{"compound": "O8SiZr3", "space_group": "No. 215", "system": "Ga on the Si site, 1 out of 4", "method": "r2SCAN meta-GGA", "net μ_spin per cell [μB]": 1, "largest on-site spin moment [μB]": 0.047}
{"compound": "S4Se4Sn3Ti", "space_group": "No. 156", "system": "Sc on the Sn site (site 3 of 3), 1 out of 12", "method": "PBE+D3(BJ)", "remark": "doubtful: the moment doesn't fit the electron count, so bands are partly filled on this k-mesh", "net μ_spin per cell [μB]": 0.513, "largest on-site spin moment [μB]": 0.035}
{"compound": "Cs2ReCl6", "space_group": "Fm-3m", "system": "W substituting for Re, 1 in 4", "method": "DFT (PBEsol)", "net μ_spin per cell [μB]": 11, "largest on-site spin moment [μB]": 2.121}
{"compound": "Mg2SSe", "space_group": "No. 12", "system": "P on the S site, -2.4% biaxial strain in the (11-20) plane (cubic {110}), 1 in 9 substituted", "method": "vdW-DF-cx", "net μ_spin per cell [μB]": 0.910, "largest on-site spin moment [μB]": 0.434}
{"compound": "AlAs2In3P2", "space_group": "No. 160", "system": "Ge on the P site (next to 1 Al and 3 In), with 12.5% germanium", "method": "r2SCAN meta-GGA", "remark": "doubtful: the moment doesn't fit the electron count, so bands are partly filled on this k-mesh", "net μ_spin per cell [μB]": 0.556, "largest on-site spin moment [μB]": 0.080}
{"compound": "Al4Nb3O16Ta", "space_group": "No. 71", "system": "neutral missing Al atom (site 2 of 2), periodic cell with 24 atoms", "method": "DFT (PBEsol)", "remark": "doubtful: the moment doesn't fit the electron count, so bands are partly filled on this k-mesh", "net μ_spin per cell [μB]": 2.656, "largest on-site spin moment [μB]": 0.356}
{"compound": "antifluorite magnesium germanide", "system": "neutral missing Ge atom, periodic cell with 24 atoms", "method": "r²SCAN0", "remark": "doubtful", "net μ_spin per cell [μB]": 0.250, "largest on-site spin moment [μB]": 0.003}
{"compound": "Al2Mg3O6", "space_group": "No. 160", "system": "N on the O site (site 1 of 6), with 5.56% nitrogen", "method": "PBE+D3(BJ)", "net μ_spin per cell [μB]": 1, "largest on-site spin moment [μB]": 0.847}